First-principles data

inverse spinel MgGa2O4 (Imma)
functional: r2SCAN+U
calculated smallest valence-to-conduction band separation at the same k-point: 3.45 eV
calculated Eg^SOC: 3.45 eV

Tl4SiS4 (Cc)
functional: r2SCAN+rVV10
calculated smallest valence-to-conduction band separation at the same k-point: 2.32 eV

Mg4CdSe5 (P3m1)
functional: r2SCAN
calculated smallest valence-to-conduction band separation at the same k-point: 2.17 eV

barium zirconium oxide (BaZr₆O₁₃) (P-1)
functional: r2SCANh
calculated smallest valence-to-conduction band separation at the same k-point: 5.39 eV
calculated Eg^SOC: 5.33 eV
density: 5.33 g/cc
ΔE vs. competing phases: 92 meV atom⁻¹